Simulation summary

At the B3LYP-D4/C-PCM with no outer waters level, aqueous [MoOCl(OH)3(H2O)]⁻ (distorted octahedral, doublet) shows a max. harmonic vib. freq. of 3836 cm-1.

At the DFT (r2SCAN) level, an In atom (bonded to 6 O; 3.41 Å from the defect) at interstitial H (charge -1; as H on metal; nearest metals Zn at 1.7 Å, In at 2.3 Å, In at 2.4 Å, In at 2.5 Å and In at 3.0 Å) in a-In–Ga–Zn–O with cation ratio In:Ga:Zn = 4:1:1 (remark: not checked against measurements; a learned potential made the glass; usually not the lowest form at this charge; includes a lasting rearrangement of the glass; without the cell's charged background, about 0.2 eV higher per unit of positive charge; with the core hole its sign may differ) shows an In 1s BE shift (initial state only) vs. mean In BE of the defect-free film of 0.17 eV and an initial-state In 1s core-level shift (CLS) from the same atom's binding energy in the pristine structure of 0.20 eV.

At the r2SCAN+rVV10 level, a freestanding (111)-oriented Hf0.5Zr0.5O2 thin film 5 cation layers thick, cut from the ferroelectric orthorhombic Pca2_1 phase (polar axis: c, ordering: alternate Hf and Zr planes, adsorbate loading per face: 3 H2O per 45 Å²) (remark: not checked against measurements) shows an ECN of cation layer 1 from the P+ surface of 6.2, an ECN of cation layer 2 from the P+ surface of 6.4, an ECN of cation layer 3 from the P+ surface of 6.6, an ECN of cation layer 4 from the P+ surface of 6.6 and an ECN of cation layer 5 from the P+ surface of 6.6.

According to LAK on r2SCAN geometries, an O atom (bonded to 1 In and 3 Zn; 3.19 Å from the defect) at an O vacancy (charge +2; the missing O was bonded to 1 In and 3 Zn; nearest metals Zn at 2.1 Å, In at 2.2 Å, Zn at 2.3 Å, Zn at 2.4 Å and In at 3.4 Å) in amorphous In-Zn oxide (In:Zn = 1:3) (remark: such values missed their lab check; a learned potential made the glass; includes a lasting rearrangement of the glass) has an electric quadrupole coupling constant C_Q of the O-17 nucleus of -1.68 MHz.

At the RPBE//PBE0-D3(BJ) level, the gas-phase reaction SiH3OCH(CH2N(CH3)2)(CH3) → Hdmap + SiH2 (Hdmap: 1-dimethylamino-2-propanol) (remark: not checked against measurements) shows a ΔH_rxn at 298 K of 267.6 kJ mol⁻¹.

According to DFT (r2SCAN), Al substituting for Si at the (211) twin boundary in C11b MoSi2 (1 solute atom per 0.85 nm²) (remark: not checked against measurements) has a Rice-Wang change in work of separation per solute atom, solute left in its as-cleaved position (negative if embrittling) of 0.70 eV, a ΔW_sep (solute at its as-cleaved surface site) of 0.13 J/m² and a free-surface segregation energy ΔE_seg^FS in MoSi2, relative to the solute on a substitutional bulk site, with the solute where cleavage leaves it (negative = segregation favored) of 0.03 eV.

At the DFT (r2SCAN) level, interstitial C near the interface of SiO2 on the polar faces of 4H-SiC (0.6 Å into the amorphous SiO2 from interface 2, the C face, (000-1), of 4H-SiC against SiO2, bonded to 1 C + 2 O at charge +2, bonded to 1 C + 1 H + 1 O + 1 Si at charge -2) (remark: one site in one model; a metastable level in HSE06; includes a wider rearrangement of the stack; the same calculation in HSE06 missed its lab check) shows an ε(+2/+1) − E_VBM, 4H-SiC of 0.03 eV.

According to ωB97M-V//ωB97X-D3(BJ), the gas-phase dissociation Si(CF3)2⁺ (rearranged) → Si(CF3) + CF3⁺ (remark: not checked against measurements) has a dissociation energy at 0 K of 4.11 eV.

According to PBE0-D3(BJ), the gas-phase reaction Sn(OiPr)4 + H2O → Sn(OH)(OiPr)3 + iPrOH (remark: not checked against measurements) has a heat of reaction at 298 K (ΔH, negative if exothermic) of 6.8 kJ mol⁻¹ and a reaction entropy ΔS_r (298 K, 1 bar) of 58 J/(mol K).

At the HSE06-D3(BJ) on r2SCAN+rVV10 geometries level, the intermediate structure of antiparallel bilayer HfS2 halfway between its AbC-AcB and AbC-BaC states (at 4 GPa vertical pressure, sites listed from the bottom up, capitals for anions) (remark: not checked against measurements; sensitive to the layer spacing, which this method didn't relax) shows a relative enthalpy H_rel (reference: AbC AcB stacking) of 40.78 meV per unit cell.

At the r2SCAN-D4/SMD//B3LYP-D4 level, the SiH3–OSiH3 + H2O reaction in aqueous solution (Si–O cleavage, cluster model of hydrogen silsesquioxane) (neat H₂O, associative path, 3 added explicit H₂O) (remark: this method missed its lab check) shows a relative Gibbs energy of the pre-reactive complex (25 °C, separated reactants as zero) of 23.4 kJ mol⁻¹, a Gibbs free energy change for forming the intermediate adduct from the separated reactants at 25 °C of 73.2 kJ mol⁻¹ and a ΔG of the product complex vs. separated reactants (25 °C) of 23.8 kJ mol⁻¹.

According to rev-vdW-DF2, the band of the rock of CH3 bonded to C (the lower in wavenumber of 2 such; 2 modes per cell) at the reacting site after the step O-H* + Hf(MeCp)2Me(OMe) → O-Hf(MeCp)2(OMe)* + CH4 on hydroxylated α-cristobalite SiO2(101) (single silanols, 4.9 OH/nm²) (cell area 1.6 nm²) (remark: not checked against measurements; the product may have lower forms) has an infrared intensity per cell for polarization perpendicular to the surface of 0.1 km/mol.

At the r2SCAN with half a core hole level, an O atom (neighbours Ga at 1.82 Å (which has 4 O), In at 2.04 Å (4 O), In at 2.16 Å (5 O)) in amorphous In-Ga mixed oxide with a molar In-to-Ga ratio of 1:1 (quench 2, defect-free, rearranged to lower energy, 1 eV broadening, energies calibrated to expt. ZnO peak) (remark: such values missed their lab check; a learned potential made the glass) shows a photon energy at which the O K-edge absorption cross section first reaches 0.25 Mb of 532.10 eV, a centre of gravity of the oxygen K-edge X-ray absorption spectrum over 528–548 eV of 538.66 eV, a 1st peak energy in O K-XANES (of 3 peaks) of 537.2 eV, an O K-edge absorption peak energy (2nd of 3 peaks) of 539.1 eV and an O K-edge XANES peak position (peak 3 of 3) of 542.5 eV.

At the PBEsol ΔSCF on r2SCAN+rVV10 geometries level, a Mo atom (in C8H27MoN4; bonded to 4 N, and to O of the surface) of reacted Mo(NMe2)4 (turned into C8H27MoN4 (with H3 from the slab, on O)) on TiN(111), with a full layer of O in the places of the next N, and H on one O in three (coverage 1.08 per nm²) (remark: not checked against measurements; an idealized termination; other products may be lower; less sure for a transition metal in a compound) shows a core-level Mo 3d5/2 binding-energy shift (relative to Mo bonded to 4 N in gaseous Mo(NMe2)4, after adding the adsorbate-free surface's work function) of -1.96 eV.

At the PBE0-D3(BJ) on r2SCAN+rVV10 geometries level, one NO molecule in organosilicate glass (SiCOH) with 25% of the bridging O atoms replaced by CH2 (Si32C16O48H32 supercell) (at the bottleneck of one cell, ring of 8 Si, 2 C and 6 O atoms, centered 1.35 Å from the nearest atom of the unperturbed glass, shortest contact O–H 2.33 Å) (remark: not checked against measurements; the glass is a bond-switching model; the search can miss sites where the gas takes an electron or reacts) shows a permeation activation energy E_P (maximum along the most favorable pathway through the glass, measured from the free gas) of 0.46 eV.

According to DFT (LDA), Ta/N co-doped Hf0.5Zr0.5O2 (antipolar o-phase, Pbca, 6.25% Ta on cation sites, 3.12% N on anion sites) (σ = 0, single SQS configuration, Hf15Zr15Ta2O62N2) (remark: not checked against measurements) has a total energy difference with respect to the polar Pca2_1 polymorph of -14.3 meV per formula unit.